Computed values

Interstitial Al in Re2Al [I4/mmm] (Al-Re dumbbell on Re's site, oriented about ⟨01-1⟩) was studied in PBEsol + dilute-defect thermodynamics (remark: not checked against measurements), where its Arrhenius formation energy at 300 °C at exact stoichiometry equals 7.59 eV, its E_f^eff (300 °C, 0.2 at.% excess Al) equals 6.65 eV and its E_f^eff (300 °C, 0.2 at.% excess Re) equals 8.53 eV.
Within r2SCAN on PBEsol geometries, randomly distributed Si vacancies in orthorhombic CaSi [#63] (Si-site fraction 12%, overall site fraction 6.2/100) is found to have a density of states at the Fermi level of 0.37 states/(eV atom).
gaseous MoClI (name: chloroiodomolybdenum) was studied in ωB97M-V//ωB97X-D3(BJ), where its ΔE for cation relaxation from the neutral equilibrium structure equals -0.13 eV and its ΔE_relax (anion, neutral geometry → anion geometry) equals -0.69 eV.
Within r2SCAN with a full core hole, an O atom (of a hydroxyl; neighbours Zn at 2.13 Å (which has 5 O), In at 2.20 Å (6 O), In at 2.28 Å (5 O); H at 1.003 Å; 1.0 Å from the defect) at interstitial H (charge +1; as a hydroxyl; nearest metals Zn at 2.4 Å, In at 2.6 Å, Ga at 2.6 Å, In at 2.7 Å and In at 2.8 Å) in amorphous multicomponent oxide with In, Ga and Zn cations in a mole ratio of 10:1:1 (remark: such values missed their lab check; a learned potential made the glass) is found to have an O K-edge onset energy relative to that of the same atom in the defect-free cell of 1.64 eV and an O K-edge NEXAFS centroid shift referenced to the same atom without the defect of 0.99 eV.
the gas-phase ion-pair formation e⁻ + FeCpCl → FeCl⁺ + Cp⁻ + e⁻ was studied in PBE0-D3(BJ)//ωB97X-D3(BJ) (remark: not checked against measurements), where its 0 K thermochemical threshold energy equals 9.96 eV.
Within rev-vdW-DF2//r2SCAN+rVV10, the reaction Ti(hfac)4* + 4 H* (on O) → Ti vacancy holding 4 H + Ti(hfac)4(g) at a top Ti atom (originally bonded to 5 O) on clean rutile TiO2(110) surface (1.15 nm² supercell) (remark: not checked against measurements; crowded by its periodic images; sensitive to the slab's thickness) is found to have an E_des of the etch product of 1.47 eV.
A C atom (in C2H8N, which has no bond to the surface; bonded to 3 H and N; one of 2 alike) of reacted HNMe2 (turned into C2H8N (with H from the slab, with no bond to the surface)) on a-SiO2 (4.1 OH/nm²) (coverage = 0.69/nm2) was studied in r2SCAN+rVV10 (remark: one small patch, and a learned potential made the glass; the surface is metastable, as it has a lower form; other products may be lower), where its length of the C–H bond equals 1.09 Å, its length of the C–N bond equals 1.47 Å and its vertical distance above the highest heavy atom of the adsorbate-free surface equals -0.2 Å.
An ordered monolayer of the phosphonic acid C6H7O3P (R-PO(OH)2 → RPO3* + H2, R = phenyl) on bare (100)-oriented copper surface (3.94 molecules/nm², 2 per cell) was studied in rev-vdW-DF2 (remark: this kind of calculation missed its lab check; such tilts were far too large), where its average chain tilt angle with respect to the surface normal equals 12 degrees.
Within DFT (LDA), wurtzite ZnO doped with Ge (4.17% of cation sites), charge-compensated by cation vacancies (4.17% of cation sites) (σ = 0, single SQS configuration, Zn44Ge2O48) (remark: not checked against measurements) is found to have a vL along c at constant D of 6.19 km s⁻¹.
Within r2SCAN-D4/SMD//B3LYP-D4, acid hydrolysis of the Si–N bond in the SiCN cluster model Si(OH)3-NHSi(CH3)3 by aqueous H3O⁺ (3 additional explicit H₂O, etchant at 1 mol L⁻¹, associative reaction path) (remark: this method missed its lab check) is found to have a G(reactant complex) − G(separated reactants) at 25 °C of -1.9 kJ mol⁻¹, a Gibbs free energy change for forming the intermediate adduct from the separated reactants at 25 °C of 11.5 kJ mol⁻¹, a ΔG(TS2, Si–N cleavage + 2 H transfers) vs. separated reactants at 25 °C of 30.6 kJ mol⁻¹ and a ΔG(separated reactants → product complex) at 25 °C of -61.4 kJ mol⁻¹.
Within HISS, an O vacancy near the interface of SiO2 on the polar faces of GaN (4.1 Å into the amorphous SiO2 from interface 2, the N face, (000-1), of GaN against SiO2, at a site bonded to 2 Si) (remark: one site in one model; a metastable level in HSE06; the same calculation in HSE06 missed its lab check) is found to have a +2/+1 CTL relative to the GaN VBM of 1.57 eV and a +1/0 CTL relative to the GaN VBM of 1.21 eV.
Substitutional Ga on the Si site at the (111) extrinsic stacking fault in cubic Si [#227] (charge state -1, relative to its bulk site) was studied in HSE06 on r2SCAN geometries (VASP) (remark: not checked against measurements), where its E_seg (cubic stacking, 1.2 Å from the fault midplane) equals -0.009 eV, its E_seg (hexagonal stacking, 2.0 Å from the fault midplane) equals -0.028 eV and its E_seg (hexagonal stacking, 4.3 Å from the fault midplane) equals -0.030 eV.